First-principles data

| compound | symmetry | theory | result |
|---|---|---|---|
| TlBaBr3 | Cmcm | r2SCAN+rVV10 | 6s-projected electron count per Tl site in the occupied bands 2.0; Tl 6s-band center vs. VBM (occupied states) -3.14 eV; 6p-projected electron count per Tl site in the occupied bands 0.8; 5p-projected electron count per Ba site in the occupied bands 6.0; Ba 5p-band center vs. VBM (occupied states) -11.21 eV; 4p-projected electron count per Br site in the occupied bands 5.6 |
| orthorhombic Nb₃V | Cmcm, No. 63 | r2SCAN meta-GGA | 4d-projected electron count per Nb site in the occupied bands 4.3; centre of gravity of the occupied Nb 4d states with respect to the Fermi energy -1.77 eV; 3d-projected electron count per V site in the occupied bands 3.8; centre of gravity of the occupied V 3d states with respect to the Fermi energy -1.42 eV |
| rhombohedral Sc₂SbTe | R3̄m, No. 166 | r2SCAN+rVV10 | 3d-projected electron count per Sc site in the occupied bands 1.9; centre of gravity of the occupied Sc 3d states with respect to the Fermi energy -2.83 eV; 5s-projected electron count per Sb site in the occupied bands 1.6; centre of gravity of the occupied Sb 5s states with respect to the Fermi energy -10.11 eV; 5p-projected electron count per Sb site in the occupied bands 4.0; centre of gravity of the occupied Sb 5p states with respect to the Fermi energy -3.20 eV |
| monoclinic SrOsO₃ | C2/m, No. 12 | r2SCAN meta-GGA | 5d-projected electron count per Os site in the occupied bands 5.6; Os 5d-band center vs. VBM (occupied states) -5.03 eV; 2p-projected electron count per O site in the occupied bands 5.0; O 2p-band center vs. VBM (occupied states) -3.95 eV |
| tetragonal Ba₂AuIn₃Sn₄ | P4̄m2, No. 115 | r2SCAN meta-GGA | 5p-projected electron count per In site in the occupied bands 2.2; centre of gravity of the occupied In 5p states with respect to the Fermi energy -3.66 eV; 5s-projected electron count per Sn site in the occupied bands 1.5; centre of gravity of the occupied Sn 5s states with respect to the Fermi energy -7.39 eV; 5p-projected electron count per Sn site in the occupied bands 2.9; centre of gravity of the occupied Sn 5p states with respect to the Fermi energy -2.86 eV |
| orthorhombic BaPdNp₂S₄ | Cmcm, No. 63 | r2SCAN meta-GGA | 5p-projected electron count per Ba site in the occupied bands 6.0; Ba 5p-band center vs. VBM (occupied states) -13.68 eV; 4d-projected electron count per Pd site in the occupied bands 9.3; Pd 4d-band center vs. VBM (occupied states) -2.66 eV; 6d-projected electron count per Np site in the occupied bands 2.0; 5f-projected electron count per Np site in the occupied bands 4.2 |
| C12H10CdN2O8 | P2/c | r2SCAN+rVV10 | 2p-projected electron count per N site in the occupied bands 2.2; N 2p-band center vs. VBM (occupied states) -6.59 eV; 1s-projected electron count per H site in the occupied bands 0.5; H 1s-band center vs. VBM (occupied states) -6.44 eV; 4d-projected electron count per Cd site in the occupied bands 10; Cd 4d-band center vs. VBM (occupied states) -6.55 eV |
| Sc2ZrZnN | P4/mmm | r2SCAN meta-GGA | 3d-projected electron count per Sc site in the occupied bands 1.8; centre of gravity of the occupied Sc 3d states with respect to the Fermi energy -1.95 eV; 4d-projected electron count per Zr site in the occupied bands 3.1; centre of gravity of the occupied Zr 4d states with respect to the Fermi energy -1.95 eV; 3d-projected electron count per Zn site in the occupied bands 9.9; centre of gravity of the occupied Zn 3d states with respect to the Fermi energy -6.77 eV |
| tetragonal Sr₂MgPd₄As₃ | P4̄m2, No. 115 | r2SCAN meta-GGA | 4d-projected electron count per Pd site in the occupied bands 9.4; centre of gravity of the occupied Pd 4d states with respect to the Fermi energy -3.31 eV; 4s-projected electron count per As site in the occupied bands 1.7; centre of gravity of the occupied As 4s states with respect to the Fermi energy -11.47 eV; 4p-projected electron count per As site in the occupied bands 4.0; centre of gravity of the occupied As 4p states with respect to the Fermi energy -3.53 eV |
| ErNiGe | Pnma | r2SCAN meta-GGA | 4p-projected electron count per Ge site in the occupied bands 3.2; centre of gravity of the occupied Ge 4p states with respect to the Fermi energy -2.93 eV |
| Cu5Al | Cmmm | r2SCAN meta-GGA | 3d-projected electron count per Cu site in the occupied bands 9.8; centre of gravity of the occupied Cu 3d states with respect to the Fermi energy -3.33 eV; 3p-projected electron count per Al site in the occupied bands 2.7; centre of gravity of the occupied Al 3p states with respect to the Fermi energy -4.25 eV |
| orthorhombic CaY₂Se₄ | Pnma, No. 62 | r2SCAN+rVV10 | 4d-projected electron count per Y site in the occupied bands 1.8; 4p-projected electron count per Se site in the occupied bands 4.9; Se 4p-band center vs. VBM (occupied states) -2.03 eV |
| Ti5MnSb2 | I4/mcm | r2SCAN meta-GGA | 3d-projected electron count per Ti site in the occupied bands 3.0; centre of gravity of the occupied Ti 3d states with respect to the Fermi energy -1.56 eV; 3d-projected electron count per Mn site in the occupied bands 5.7; centre of gravity of the occupied Mn 3d states with respect to the Fermi energy -2.40 eV; 5s-projected electron count per Sb site in the occupied bands 1.5; centre of gravity of the occupied Sb 5s states with respect to the Fermi energy -10.48 eV |
| triclinic KC₃O₅N₄H | P1̄, No. 2 | r2SCAN meta-GGA | 3p-projected electron count per K site in the occupied bands 6.0; K 3p-band center vs. VBM (occupied states) -11.17 eV; 2p-projected electron count per C site in the occupied bands 2.3; C 2p-band center vs. VBM (occupied states) -5.38 eV; 2p-projected electron count per O site in the occupied bands 4.4; O 2p-band center vs. VBM (occupied states) -3.36 eV |
| tetragonal La₂Pt₄AgP₃ | P4̄m2, No. 115 | r2SCAN meta-GGA | 5d-projected electron count per La site in the occupied bands 2.1; centre of gravity of the occupied La 5d states with respect to the Fermi energy -3.22 eV; 4f-projected electron count per La site in the occupied bands 0.2; centre of gravity of the occupied La 4f states with respect to the Fermi energy -2.31 eV; 5d-projected electron count per Pt site in the occupied bands 8.9; centre of gravity of the occupied Pt 5d states with respect to the Fermi energy -3.84 eV |
| rhombohedral Sr₂Zn₁₂Al₅ | R3̄m, No. 166 | r2SCAN meta-GGA | 3d-projected electron count per Zn site in the occupied bands 10; centre of gravity of the occupied Zn 3d states with respect to the Fermi energy -7.96 eV; 3p-projected electron count per Al site in the occupied bands 3.0; centre of gravity of the occupied Al 3p states with respect to the Fermi energy -4.26 eV |
| tetragonal RaIn₂Po₄ | I422, No. 97 | r2SCAN+rVV10 | 5s-projected electron count per In site in the occupied bands 1.2; In 5s-band center vs. VBM (occupied states) -5.32 eV; 5p-projected electron count per In site in the occupied bands 1.7; In 5p-band center vs. VBM (occupied states) -4.11 eV; 6p-projected electron count per Po site in the occupied bands 4.5; Po 6p-band center vs. VBM (occupied states) -1.76 eV |
| La3Ni4Al7 | C2/m | r2SCAN meta-GGA | 5d-projected electron count per La site in the occupied bands 2.5; centre of gravity of the occupied La 5d states with respect to the Fermi energy -2.45 eV; 4f-projected electron count per La site in the occupied bands 0.2; centre of gravity of the occupied La 4f states with respect to the Fermi energy -1.61 eV; 3d-projected electron count per Ni site in the occupied bands 8.9; centre of gravity of the occupied Ni 3d states with respect to the Fermi energy -1.94 eV |
| trigonal WMoTeSeS₂ | P3m1, No. 156 | r2SCAN+rVV10 | 5d-projected electron count per W site in the occupied bands 5.1; centre of gravity of the occupied W 5d states with respect to the Fermi energy -3.56 eV; 4d-projected electron count per Mo site in the occupied bands 5.2; centre of gravity of the occupied Mo 4d states with respect to the Fermi energy -3.78 eV; 5s-projected electron count per Te site in the occupied bands 1.8; centre of gravity of the occupied Te 5s states with respect to the Fermi energy -11.58 eV |
| rhombohedral Mn₄GeS₈ | R3̄m, No. 166 | r2SCAN meta-GGA | 3d-projected electron count per Mn site in the occupied bands 5.3; centre of gravity of the occupied Mn 3d states with respect to the Fermi energy -3.85 eV; 4s-projected electron count per Ge site in the occupied bands 1.7; centre of gravity of the occupied Ge 4s states with respect to the Fermi energy -7.70 eV; 4p-projected electron count per Ge site in the occupied bands 1.9; 3p-projected electron count per S site in the occupied bands 4.6 |
| tetragonal CaLaIr₄Si₄ | P4/mmm, No. 123 | r2SCAN meta-GGA | 3p-projected electron count per Si site in the occupied bands 2.9; centre of gravity of the occupied Si 3p states with respect to the Fermi energy -4.34 eV |
| hexagonal LiY₃GeS₇ | P6₃, No. 173 | r2SCAN meta-GGA | 4d-projected electron count per Y site in the occupied bands 1.7; 4s-projected electron count per Ge site in the occupied bands 1.2; Ge 4s-band center vs. VBM (occupied states) -9.94 eV; 4p-projected electron count per Ge site in the occupied bands 2.2; 3p-projected electron count per S site in the occupied bands 4.7; S 3p-band center vs. VBM (occupied states) -2.09 eV |
| rhombohedral Cu₃Mn₃Se₈ | R3̄m, No. 166 | r2SCAN meta-GGA | 3d-projected electron count per Cu site in the occupied bands 9.6; centre of gravity of the occupied Cu 3d states with respect to the Fermi energy -2.74 eV; 3d-projected electron count per Mn site in the occupied bands 5.3; centre of gravity of the occupied Mn 3d states with respect to the Fermi energy -3.54 eV; 4p-projected electron count per Se site in the occupied bands 4.7; centre of gravity of the occupied Se 4p states with respect to the Fermi energy -3.39 eV |
| tetragonal Nb₅IrPt₄ | P4/mmm, No. 123 | r2SCAN meta-GGA | 4d-projected electron count per Nb site in the occupied bands 4.2; centre of gravity of the occupied Nb 4d states with respect to the Fermi energy -2.58 eV; 5d-projected electron count per Ir site in the occupied bands 7.8; centre of gravity of the occupied Ir 5d states with respect to the Fermi energy -3.30 eV; 5d-projected electron count per Pt site in the occupied bands 8.8; centre of gravity of the occupied Pt 5d states with respect to the Fermi energy -4.16 eV |